DFT results

formula	space group	functional	result
trigonal Ti₆Zn₂N (101̄0) surface	P3̄m1, No. 164	DFT-r2SCAN	E_vac − EF 4.17 eV
trigonal AgPt₂Se₃	P3̄m1, No. 164	DFT-HSE06	theoretical Eg 0.56 eV